| compound | case | functional | remark | vertical ionization energy [eV] | vertical electron affinity [eV] | adiabatic electron affinity [eV] | anion vertical detachment energy [eV] |
|---|---|---|---|---|---|---|---|
| gaseous In(OiPr)2 | name: diisopropoxoindium | B2GP-PLYP-D3(BJ)//ωB97X-D3(BJ) | not checked against measurements | 7.61 | 1.86 | 2.61 | 3.05 |